Task: estimate the HSE06 result for CoAgF₄(010) surface (Cmmm) (14.5 Å thick film) (remark: not the ground state).
Answer: net spin moment 0.67 μ_B/atom

Q: What does PBEsol give for the (11-20) surface of La2ZnVO6 (R-3) (11.1 Å film)?
A: The net spin moment is 0.10 μ_B/atom.

Q: What does LDA give for a (010)-oriented slab of VCa₂O₄ (around 14 Å in thickness, indices relative to the ordered structure's axes)?
A: The net spin moment is 0.14 μ_B/atom.

Task: estimate the r2SCAN result for the (100) surface of UCu2Si2 (I4/mmm) (5.8 Å film).
Answer: net spin moment 0.64 μ_B/atom